Calculated properties

We ran HSE06+D3(BJ) on Bi2CuNaO2S2 (space group P-4m2) and found that its average electron effective mass is 0.31 mₑ.

We ran DFT-PBEsol on TiSi2O6 (space group C2) (remark: doubtful) and found that its average electron effective mass is 5.78 mₑ.